- NiAlO$_{5}$As (space group Pnma, #62): r2SCAN+U formation energy -2.02 eV/atom
- Th$_{3}$C$_{4}$As (space group I222, #23): r2SCAN+rVV10 density 8.89 g/cm³, cohesive energy 7.20 eV/atom, states at Fermi level 0.632 per eV per atom
- Rh$_{2}$BeS$_{4}$ (space group Fd$\bar{3}$m, #227), elements: metals: r²SCAN energy of the cheapest swap of two unlike atoms 1.47 eV
- NbZn2Al (space group P4/mmm), (110) surface: r²SCAN work function 4.21 eV
- AuNbTaN (space group Cmcm, #63), (011) surface plane: r²SCAN work function 3.74 eV
- MoC (space group Immm, #71), (110) surface plane: GGA-PBEsol work function 4.27 eV; vs measured: MoC (phase not stated): work function 3.8 eV
- Hf$_{3}$La$_{2}$N$_{6}$ (space group C2/m, #12), (10$\bar{1}$) surface plane: r²SCAN ionization energy 3.43 eV
- Al$_{2}$GaAs$_{3}$ (space group Cc, #9): r2SCAN+rVV10 formation energy -0.55 eV/atom
- HfCs$_{6}$TeF$_{8}$ (space group Fm$\bar{3}$m, #225): r2SCAN+rVV10 net magnetic moment 0.00 μB/atom
- V2W3O14 (space group P21/m): r²SCAN electronic permittivity by r2SCAN 5.68
- Ca$_{2}$P$_{2}$O$_{7}$·H$_{2}$O (space group P2$_{1}$/c, #14): r²SCAN bulk modulus 45 GPa
- SrC2-II (space group C2/c): derived from a search for surface states (r2SCAN) (remark: may differ on a face or cut of like energy) share of the crystal's semilocal gap that the face keeps 89 %
- Rh$_{3}$W (space group P6$_{3}$/mmc, #194), (20$\bar{2}$1) surface plane: r²SCAN work function 4.94 eV
- magnesite (MgCO$_{3}$) (space group R$\bar{3}$c, #167): G0W0@r2SCAN least direct gap by G0W0 from r2SCAN 9.59 eV, excess of the least direct gap over the band gap by G0W0 from r2SCAN 0.42 eV
- KGdC$_{2}$O$_{6}$ (space group C2/c, #15), (100) surface plane: r²SCAN (remark: perhaps lowered by a distortion) surface energy 0.30 J/m2
- spinel-type MoLi$_{2}$O$_{4}$: r²SCAN density 3.88 g/cm³, energy above competing phases 15 meV/atom, cohesive energy 5.19 eV/atom; vs measured: MoLi2O4 (R-3): density 3.03 g/cm³ (single crystal)
- ZnMg$_{2}$O$_{3}$ (space group P$\bar{3}$m1, #164): HSE06 theoretical least direct gap 5.08 eV, density 4.75 g/cm³, energy above competing phases 43 meV/atom
- Ga$_{3}$Co$_{5}$ (space group Cmmm, #65): r²SCAN volume 11.6 Å³/atom
- Sn$_{2}$Cs$_{2}$O$_{3}$ (space group R$\bar{3}$m, #166): r²SCAN formation energy -1.56 eV/atom
- WTa$_{2}$S$_{6}$ (space group P6$_{3}$/mcm, #193): GGA-PBEsol theoretical band gap 0.00 eV
- Ta$_{7}$IrLaK$_{7}$O$_{24}$ (space group F222, #22): r²SCAN shear modulus 120 GPa, Young's modulus 299 GPa
- Ga$_{5}$Ni$_{4}$Co$_{3}$ (space group Pmm2, #25), neutral point defect V$_{Co}$, Co-rich: r²SCAN formation energy 0.33 eV
- LiLu15Ti7MoO40 (space group P1): r²SCAN bulk modulus 128 GPa
- Ge$_{3}$MoTe$_{3}$O$_{2}$F$_{16}$ (space group C2, #5), neutral point defect V$_{Te}$: r2SCAN+rVV10 change of the net moment by a vacancy 0.00 μB
- BiTh$_{2}$ (space group I4/mmm, #139): r2SCAN+rVV10 density 11.79 g/cm³, energy above competing phases 20 meV/atom, cohesive energy 5.60 eV/atom, states at Fermi level 0.72 per eV per atom
- In$_{7}$TlP$_{8}$S$_{32}$ (space group I$\bar{4}$, #82): r²SCAN electronic permittivity by r2SCAN 5.59
- Cs$_{2}$C$_{2}$O$_{4}$ (space group Pbam, #55), (201) surface plane: r2SCAN+rVV10 surface energy 0.29 J/m2
- Cu2SiS3 (space group C2), (100) surface, slab: large: the study of adsorption in HSE06+D4 (starting from r2SCAN's structures) (remark: at this coverage) adsorption energy of H by HSE06+D4 -0.31 eV
- Sc$_{2}$Mg$_{3}$GeS$_{4}$ (space group C2/m, #12), (010) surface plane: r²SCAN surface energy 0.58 J/m2
- La3BiO7 (space group Cmcm), interstitial Cl: the study of a defect (r2SCAN, against HSE06's band edges) defect's formation energy in mid-gap, under the growth that favours it 3.84 eV, mid-gap cost of interstitial Cl from its element 1.97 eV
- WSn$_{15}$Ti$_{8}$O$_{48}$ (space group Cmm2, #35): HSE06 theoretical band gap 0.84 eV
- AlCoY (space group Pnma, #62): r²SCAN density 5.26 g/cm³, energy above competing phases 7 meV/atom, cohesive energy 4.53 eV/atom, states at Fermi level 0.69 per eV per atom